SevenNet-0 (machine-learned potential) predicts that Cs4IrSO3 in Cm has a mean atomic volume of 30.0 Å^3/atom.
DFT (LDA) gives a Pt atom occupying a Ge lattice site ($\mathrm{Pt_{Ge}}$) in L12 Ni$_3$Ge (1 of 8 replaced) (remark: doubtful: it includes the strain energy of another functional's geometry) a substitutional energy of 1.71 eV.
In the lab, ZnGeP2 (I-42d) shows a Debye temperature of 428 K (chalcopyrite, calorimetric, 0 K value, low-temperature specific heat). MACE-MPA-0 (machine-learned potential) gives chalcopyrite-type ZGP an elastic modulus C$_{44}$ of 43.93 GPa, an isotropic Poisson ratio (VRH) of 0.304, an aggregate compressional wave velocity V$_P$ of 5.452 km s⁻¹, a transverse elastic wave velocity in the polycrystal of 2.892 km s⁻¹ and a Debye characteristic temperature from elastic data of 351.1 K.
DFT-HSE06 predicts that the (0 1 0) surface of EuH$_2$ (europium(II) hydride) in Pnma (7.3 Å thick layer) has an E$_{vac}$ − E$_{VBM}$ of 2.56 eV.
DFT-r2SCAN gives Ti2Mo3 in R-3m a lattice parameter a of 4.429 Å, a c-axis lattice parameter of 13.88 Å, a mass per unit volume of 8.103 g/cc, a ⟨d$_{NN}$⟩ of 2.675 Å and a minimum nearest-neighbour distance of 2.656 Å.
DFT-PBEsol predicts that VHfTa$_8$B$_{12}$ in C2/m has an E$_{form}$ of -0.86 eV per atom.
DFT-HSE06 predicts that the (0 0 1) surface of Al$_2$CoY in Cmcm (14.0 Å thick layer) (remark: doubtful: it includes the strain energy of another functional's geometry) has a surface energy per unit area of 1.67 J/m².
DFT-HSE06 predicts that the (1 0 0) surface of WTi$_2$CaO$_8$ in C2/m (7.0 Å thick layer) has an E$_{vac}$ − E$_{VBM}$ of 8.27 eV.
N12-SX predicts that the (1 1 0) surface of GaScMg in F$\bar{4}$3m (9.0 Å thick layer) (remark: doubtful: it includes the strain energy of another functional's geometry) has a surface energy per unit area of 1.21 J/m².
HISS predicts that Bi$_2$Ca$_2$O$_7$ in Imma has a calculated widest gap in the density of states around E$_F$ of 2.518 eV and a calculated E$_{LUMO}$ − E$_{HOMO}$ of 2.518 eV.
r²SCAN-L predicts that cubic FeBaO$_3$ in Pm$\bar{3}$m has a N(E) within ~0.4 eV of E$_F$ of 0.226 states/eV per atom and a maximum local spin moment of 3.000 Bohr magnetons.
PBEsol+SOC gives FeGa5 in I4/mcm a N(E) within ~0.4 eV of E$_F$ of 0.601 states/eV per atom, a maximum local spin moment of 0.626 Bohr magnetons and a maximum on-site orbital magnetic moment (absolute value) of 0.057 Bohr magnetons.
DFT-r2SCAN predicts that Sb substituting for Mo (8-fold site) in a sheet of MoSTe (1 in 12) has a substitutional energy of 4.63 eV.
TM gives Hg substituting for Al in Ga2AlAsSe3 in Cm (1 in 6) (remark: doubtful) a total spin moment per cell of 0.000 Bohr magnetons.
DFT-PBEsol gives Ge5SSe3Te in R3m (remark: doubtful: the gap is so narrow that the bands may be inverted) a direction-averaged hole mass m$_h$ (harmonic mean) of 0.259 m_0.
HISS gives the (1 0 1) surface of AlZn$_4$Pd$_5$ in P4/mmm (9.0 Å thick layer) a calculated band gap of 0.00 eV.
PET-OMat-S (machine-learned potential) gives NiAgCu2 in R-3m a mean atomic volume of 13.1 Å^3/atom.
PET-OMat-S (machine-learned potential) gives the (1 0 0) surface of Zn$_2$Zr$_4$S in C2/m (13.3 Å thick layer) a surface energy per unit area of 1.62 J/m².
r²SCAN+rVV10 gives a Cl atom occupying an O lattice site ($\mathrm{Cl_{O}}$) (site 2 of 2) in NaFeO$_2$ (sodium ferrite) in Pc (1 of 16 replaced) a total spin moment per cell of 1 Bohr magnetons and a maximum local spin moment of 3.689 Bohr magnetons.
DFT-r2SCAN gives a neutral Li vacancy ($\mathrm{V_{Li}}$) in LiNa$_3$I$_4$ in Cmmm (periodic cell with 32 atoms) a mean outward relaxation of the nearest neighbours around the defect of 0.117 Å and a displacement d$_{max}$ of the most displaced host atom of 0.120 Å.
SCAN+rVV10 predicts that a neutral Al vacancy ($\mathrm{V_{Al}}$) (site 3 of 5) in Al$_5$Ga$_3$PAs$_7$ in Pm (32-atom supercell, referenced to the pure elements) (remark: doubtful: it includes the strain energy of another functional's geometry) has a formation enthalpy of 4.57 eV.
rVV10 gives neutral Pt on the S site ($\mathrm{Pt_{S}}$) (next to 3 Mn) in PtMn$_3$S$_8$ in R$\bar{3}$m (periodic cell with 24 atoms) a mean outward relaxation of the nearest neighbours around the defect of -0.015 Å and a displacement d$_{max}$ of the most displaced host atom of 0.067 Å.
DFT-PBEsol gives the (1 0 0) surface of Ga$_3$ZnY in I4mm (10.4 Å thick layer) a N(E) within ~0.2 eV of E$_F$ of 0.280 states/eV per atom.
r²SCAN+SOC predicts that a neutral C vacancy (next to 4 Hf and 2 Ta) in Hf2Ta2C3N in Pmmm (32-atom cell, from the pure elements) (remark: doubtful: it includes the strain energy of another functional's geometry) has a formation enthalpy of 1.84 eV.
DFT-r2SCAN predicts that neutral Pt on the Rh site ($\mathrm{Pt_{Rh}}$) in PtRh$_2$Y$_5$ in Fmmm (periodic cell with 32 atoms) has a N(E) within ~0.4 eV of E$_F$ of 0.784 states/eV per atom.
DFT-r2SCAN predicts that Ga substituting for Al (next to 4 Al and 8 Ti) in Ti3TaAl4 in P4/mmm (1 in 16) has a N(E) within ~0.4 eV of E$_F$ of 0.705 states/eV per atom.
PET-MAD-S 1.6 (machine-learned potential) gives neutral Cu on the In site ($\mathrm{Cu_{In}}$) in In$_2$Cu$_9$Ti in C2/m (36-atom supercell, referenced to the pure elements) a formation enthalpy of 0.42 eV.
DFT-r2SCAN predicts that the (10$\bar{1}$0) surface of Ag$_5$Pt in P$\bar{6}$2m (4.3 Å thick layer) has a surface energy per unit area of 1.08 J/m².
DFT (LDA) predicts that a neutral Zn vacancy (site 3 of 3) in Cd4Zn3Te7 in Imm2 (28-atom cell) (remark: doubtful) has a total spin moment per cell of 0.250 Bohr magnetons and a maximum local spin moment of 0.070 Bohr magnetons.
B3LYP predicts that an Er atom occupying a Zr lattice site ($\mathrm{Er_{Zr}}$) (4-fold site) in Zr$_3$GeO$_8$ in I$\bar{4}$2m (1 of 12 replaced) has a calculated widest gap in the density of states around E$_F$ of 3.054 eV, a calculated E$_{LUMO}$ − E$_{HOMO}$ of 1.264 eV, a total spin moment per cell of 4 Bohr magnetons and a maximum local spin moment of 3.306 Bohr magnetons.
MACE-MPA-0 (machine-learned potential) gives a Ge atom occupying a Si lattice site ($\mathrm{Ge_{Si}}$) (site 4 of 4) in Ni$_3$Co$_5$Si$_4$ in Pm (1 of 8 replaced) a substitutional energy of 0.90 eV.
DFT-r2SCAN gives a neutral Pd-on-In antisite in Ba2Pd3In in R-3m (24-atom cell) a N(E) within ~0.4 eV of E$_F$ of 0.421 states/eV per atom.